aqueous Al-O scission with the HF/H3O⁺ pair as the etchant (Al(OH)F(H2O)-OAl(OH)2(H2O) cluster for Al2O3), 3 additional explicit water molecules, 1 M preassociated etchant, incoming ligand binds to the metal first by r2SCAN-D4/SMD//B3LYP-D4 (remark: this method missed its lab check; the change with temperature is unreliable; the metal has fewer neighbors than in many solids, so may react far more easily than its film; the metal may hold too few waters; ωB97M-V's barriers on metals are below measured ones; forms with a further bridge, which can be much lower, were left out) -> common logarithm of the transition-state theory (TST) rate per bond per second with 1 molar pre-associated etchant at 80 °C 5.3
Co(CO)3(NO) adsorbed on the clean Ir(111) surface, coverage 0.98 per nm², reacted: split into CoC2NO3 (on Ir) and CO (on Ir), 1 Co-C bond opened by vdW-DF2 (remark: the same calculation in r2SCAN+rVV10 missed its lab check; other products may be lower) -> reactive adsorption energy E_ads vs. gas-phase adsorbate (more negative = stronger binding) -2.40 eV
cobalt monosilicide in P213, free-standing [100] nanowire (d = 1.08 nm), 38 atoms/cell, cell formula Co19Si19 by PBEsol on rescaled r2SCAN geometries (remark: this method missed its lab check on elements' work functions) -> work function 4.72 eV
the reactant complex of the gas-phase protolysis MoO2I2 + CH3OH → MoO2(CH3O)I + HI, singlet by r2SCAN-D4//ωB97X-D3(BJ) (remark: not checked against measurements) -> H − H(separated reactants) at 298 K -37.3 kJ mol⁻¹